compound & symmetry & case & method & result \\
\hline
tetragonal lead(II) titanate & P4mm & - & r2SCAN meta-GGA & κ$_{L}$ along the highest-κ direction at 300 K (r2SCAN, BTE) 6.66 W/(m·K) \\
Li$_{6}$La$_{3}$Bi$_{3}$Te$_{4}$O$_{24}$ & I4$_{1}$32 & temperature: 300 & r2SCAN meta-GGA & κ$_{L}$ along the highest-κ direction at 300 K (r2SCAN, BTE) 0.93 W/(m·K); average LTC at 300 K excluding isotope scattering, from r2SCAN Boltzmann transport calculations 0.94 W/(m·K); Γ$_{4ph}$/Γ$_{total}$ of heat-carrying phonons at 300 K (r2SCAN, BTE) 17.4 %; MFP below which phonons contribute 50% of κ$_{lat}$ at 300 K (r²SCAN, BTE) 1.3 nm; a-axis lattice thermal conductivity at 300 K (r2SCAN, phonon BTE) 0.93 W/(m·K); κ$_{lat}$,b (300 K, BTE, r2SCAN) 0.93 W/(m·K) \\
ScSbO4 & P2/c & - & r2SCAN meta-GGA & κ$_{L}$ along the highest-κ direction at 300 K (r2SCAN, BTE) 18.05 W/(m·K); r2SCAN lattice thermal conductivity to linear CTE ratio κ$_{L}$/α at 300 K 3.54 MW/m \\
ZnGaAsS & R3m & temperature: 300, grain: 20 & r2SCAN meta-GGA & κ$_{L}$ along the highest-κ direction at 300 K (r2SCAN, BTE) 19.85 W/(m·K); average LTC at 300 K excluding isotope scattering, from r2SCAN Boltzmann transport calculations 20.27 W/(m·K); Γ$_{4ph}$/Γ$_{total}$ of heat-carrying phonons at 300 K (r2SCAN, BTE) 9.6 %; MFP below which phonons contribute 50% of κ$_{lat}$ at 300 K (r²SCAN, BTE) 179.6 nm; a-axis lattice thermal conductivity at 300 K (r2SCAN, phonon BTE) 19.85 W/(m·K); κ$_{lat}$,b (300 K, BTE, r2SCAN) 19.85 W/(m·K) \\